{"formula": "MoN6Sc5", "sg": "C2/m", "xc": "HSE06", "density of states within about 0.4 eV of the Fermi level [states/eV per atom]": 0.318}